First-principles data

| Formula | Case | Functional | Remark | Result |
|---|---|---|---|---|
| P_Rh in the first atomic plane of stepped Rh(211) | - | r2SCAN+rVV10 on rescaled rev-vdW-DF2 geometries | the same calculation in rev-vdW-DF2 missed its lab check on pure metals; the slab may have a lower magnetic state | substitution energy (P taken from gaseous PH3 minus 3/2 H2, Rh returned to solid Rh) -2.68 eV; segregation energy (from the like site 4.5 Å deep, negative if this site is favored) -2.44 eV |
| C in place of one Ir atom 0.8 Å below the Si-terminated IrSi(011) surface | axes b < a < c, C relaxes off the site | RPBE on rescaled rev-vdW-DF2 geometries | the same calculation in rev-vdW-DF2 missed its lab check on pure metals | substitution energy (C taken from gaseous CH4 minus 2 H2, Ir returned to solid Ir) 4.34 eV |
| S_Mo defect 2.4 Å beneath the Si-terminated (110) surface of Mo$_3$Si | - | BEEF-vdW on rescaled rev-vdW-DF2 geometries | the same calculation in rev-vdW-DF2 missed its lab check on pure metals | substitution energy (S taken from gaseous H2S minus H2, Mo returned to solid Mo) 2.09 eV; segregation energy (from the like site 4.1 Å deep, negative if this site is favored) 0.20 eV |
| single W-for-Rh substitution 0.2 Å under the mixed Al–Rh termination of RhAl(110) | - | BEEF-vdW on rescaled rev-vdW-DF2 geometries | the same calculation in rev-vdW-DF2 missed its lab check on pure metals | substitution energy (W taken from solid W, Rh returned to solid Rh) 3.62 eV; segregation energy (from the like site 4.3 Å deep, negative if this site is favored) 0.24 eV |
| As in place of one Cu atom 4.1 Å below the Cu(111) surface | - | rev-vdW-DF2 | this method missed its lab check on pure metals | substitution energy (As taken from gaseous AsH3 minus 3/2 H2, Cu returned to solid Cu) -0.53 eV |
| Si-terminated C54-TiSi$_2$(111) surface with one Si atom at 0.6 Å depth replaced by As | crystal axes a, b, c in order of increasing length | r2SCAN+rVV10 on rescaled rev-vdW-DF2 geometries | the same calculation in rev-vdW-DF2 missed its lab check on pure metals; the clean surface is partly reconstructed | substitution energy (As taken from gaseous AsH3 minus 3/2 H2, Si returned to solid Si) -1.33 eV; segregation energy (from the like site 4.4 Å deep, negative if this site is favored) -0.77 eV |
| In in place of one Si atom 4.4 Å below the Co/Si-terminated CoSi(100) surface | - | BEEF-vdW on rescaled rev-vdW-DF2 geometries | the same calculation in rev-vdW-DF2 missed its lab check on pure metals; the clean slab may be magnetic | substitution energy (In taken from gaseous InH3 minus 3/2 H2, Si returned to solid Si) 0.75 eV |
| W_Ni defect 3.8 Å beneath the Si-terminated (111) surface of NiSi$_2$ | - | r2SCAN+rVV10 on rescaled rev-vdW-DF2 geometries | the same calculation in rev-vdW-DF2 missed its lab check on pure metals | substitution energy (W taken from solid W, Ni returned to ferromagnetic solid Ni) 2.74 eV |